Computed values

crystal; system; theory; remark; result
monoclinic gallium oxide; Co_Ga defect, 1×10²⁰ cm⁻³ neutral defects on octahedrally coordinated Ga sites, at 300 K within the relaxation time approximation; HSE06 (partly with r²SCAN force constants) + T-matrix and Boltzmann transport; the same calculation in r2SCAN missed its lab check; "phonon frequency (below which 50% of the heat is carried) 2.2 THz; phonon mean free path (below which 50% of the heat is carried) 77 nm"
non-crystalline Ga-Zn oxide of metal composition Ga:Zn = 1:5; "Zn atom (bonded to 4 O; 2.44 Å from the defect) at interstitial H (charge +1; as a hydroxyl; nearest metals Zn at 2.4 Å, Zn at 2.5 Å, Zn at 2.5 Å, Zn at 2.6 Å and Zn at 2.6 Å)"; r²SCAN; "such values missed their lab check; a learned potential made the glass"; "quadrupole coupling C_Q of ⁶⁷Zn -18.2 MHz; field-gradient asymmetry η 0.35"
diamond cubic silicon; Co_i–Ge_Si, charge +1, spin 1, about C2v symmetry, nucleus: Co with 9 Si at 2.42 to 2.75 Å and 1 Ge at 2.77 Å, part of the defect and with the most spin; DD-PBE0 on HSE06 geometries; "transition-metal guests' couplings missed their lab check; the orbital term is left out, and may be large"; "isotropic ⁵⁹Co hyperfine coupling a -108 MHz; axial ⁵⁹Co hyperfine coupling b (A∥ = a + 2b) 0.99 MHz"
amorphous InGaZnO4 of low density (5.24 g/cm³); "O atom (bonded to 2 In and 2 Zn; 3.64 Å from the defect) at interstitial H (charge +1; as a hydroxyl; nearest metals Zn at 2.5 Å, Zn at 2.5 Å, In at 2.8 Å, In at 2.8 Å and Ga at 2.9 Å)"; HSE06 on r²SCAN geometries; "such values missed their lab check; a learned potential made the glass; includes a lasting rearrangement of the glass"; quadrupole coupling C_Q of ¹⁷O -1.96 MHz